{"formula": "Be4Zn4S7Se", "sg": "P3m1", "xc": "PET-OMat-S+D3(BJ) (machine-learned potential)", "C44 [GPa]": 37.34, "Poisson's ratio (Hill)": 0.277, "polycrystalline longitudinal sound velocity [km s⁻¹]": 6.225, "polycrystalline shear wave velocity [km s⁻¹]": 3.459, "ΘD (elastic) [K]": 445.8}
{"formula": "Au1 Cu2 Sn2", "sg": "P3m1", "case": "at 3 GPa", "xc": "revTPSS", "D(E) averaged from about 0.2 eV below to about 0.2 eV above EF [states/eV per atom]": 0.378}
{"formula": "LaAlSe2", "sg": "Pmn21", "xc": "PET-OMat-S (machine-learned potential)", "volume per atom [A^3/atom]": 24.6}
{"formula": "Cd4 Hg1 Se1 Te4", "sg": "I-4", "xc": "GGA-PBEsol", "volume per atom [A^3/atom]": 32.9}
{"formula": "As1 Pd5 Zn1", "sg": "P4/mmm", "case": "on the lattice of Pd5ZnP", "xc": "GGA-PBEsol", "lowest Γ-point phonon frequency excluding acoustic modes (imaginary reported as negative) [cm⁻¹]": 98.05}
{"formula": "As2 Na2 Th1", "sg": "P-3m1", "xc": "PBEsol+D4+SOC", "remark": "without LO-TO splitting", "highest phonon wavenumber at q = 0 (without LO–TO splitting) [cm⁻¹]": 203}
{"formula": "LaLuIr4B4N2", "sg": "Cmmm", "xc": "HISS", "remark": "doubtful: the cell and its end members may not have kept one structure", "mixing energy relative to LaIr2B2N and LuIr2B2N in the I4/mmm structure [meV/atom]": 7.631}
{"formula": "Mo1 Re1 S4", "sg": "Amm2", "xc": "r2SCAN+D3(BJ)", "D_calc [g/cm^3]": 6.318, "mean distance to the closest neighbouring atom [Å]": 2.380, "cell length a [Å]": 3.149, "length of lattice vector b [Å]": 12.45, "c [Å]": 5.505, "average Re-site bond length (6 nearest neighbors) [Å]": 2.386}
{"formula": "C5 Mo2 Si3", "sg": "R3m", "xc": "PET-OMAD-S (machine-learned potential)", "bulk elastic modulus [GPa]": 219}
{"formula": "Al3 As1 P2", "sg": "P3m1", "case": "+1.5% biaxial strain in the (0001) plane", "xc": "PET-OMat-S (machine-learned potential)", "volume per atom [A^3/atom]": 22.2}
{"formula": "Au2 Ir2 Ni1", "sg": "R-3m", "case": "on the lattice of Ir2Cu2Ni", "xc": "LDA", "D(E) averaged from about 0.2 eV below to about 0.2 eV above EF [states/eV per atom]": 0.814}
{"formula": "Ge2 Hf1 Ni2 Pd1", "sg": "P4mm", "xc": "GGA-PBEsol", "room-temperature resistivity [μΩ cm]": 75.3}